At the PBEsol level, a 180° domain wall of (010) orientation in Hf0.5Zr0.5O2 in its polar orthorhombic Pca2_1 structure (with the tetragonal pattern reversed and the polar layers in register, which is locally Pbca, cations ordered in planes that alternate along c, at -3% biaxial strain across the polar axis) (remark: not checked against measurements; a lower form on the path isn't counted) shows a γDW of -79.2 mJ/m² and a coherent wall-motion barrier per step with O passing through the cation plane of 166.6 mJ/m².